crystal, space group, case, method, formation energy [eV]
GeBi2Sb2Te7, P3m1, "neutral Te vacancy (site 7 of 7), 48-atom cell, from the pure elements", rVV10, 1.5